First-principles data

hexagonal ZnO(10-10)/hexagonal AlN(10-10)
functional: r²SCAN+rVV10 with HSE06 band edges
valence-band offset (ZnO minus AlN): -0.379 eV
conduction-band offset (ZnO minus AlN): -3.50 eV
experiment: the interface of AlN with ZnO: valence band offset = 0.4 eV (in size, film, ZnO grown by plasma-enhanced MBE, XPS), conduction band offset = 3.29 eV (in size, XPS)

wurtz-stannite AgCd2GaS4(010)/trigonal CaZn2P2(0001)
functional: r²SCAN+rVV10 with HSE06 band edges
valence-band offset (AgCd2GaS4 minus CaZn2P2): -1.02 eV
conduction-band offset (AgCd2GaS4 minus CaZn2P2): -0.287 eV